r2SCAN + SOC run on YSeF (P4/nmm, tetragonal) finished: VB spin splitting = 0.00 meV, valence-band spin-splitting coefficient α = 0.00 eV Å, energy separation of the spin-split conduction bands = 0.00 meV, SOC-induced spin-splitting parameter α (conduction band) = 0.00 eV Å
r2SCAN + SOC run on CsRbCu₂Se₂ (P2₁/m, monoclinic) finished: VB spin splitting = 0.00 meV, valence-band spin-splitting coefficient α = 0.00 eV Å, energy separation of the spin-split conduction bands = 0.00 meV, SOC-induced spin-splitting parameter α (conduction band) = 0.00 eV Å